First-principles data

DFT (PBEsol) gives the band of the antisymmetric C-H stretch of CH3 bonded to O (6 modes per cell) at the reacting site after the step Hf-O-H* + Ti(OMe)4 → Hf-O-Ti(OMe)3* + MeOH (earlier: HfCl4 binds at O-H and loses Cl as HCl, then H2O replaces the grafted group's Cl with OH, releasing HCl (three times)) on hydroxylated α-cristobalite SiO2(101) (single silanols, 4.9 OH/nm²) (1.6 nm² surface cell) (remark: not checked against measurements; the product may have lower forms; rough, from few k-points) a per-cell infrared absorption intensity summed over x and y in the surface plane of 73 km/mol.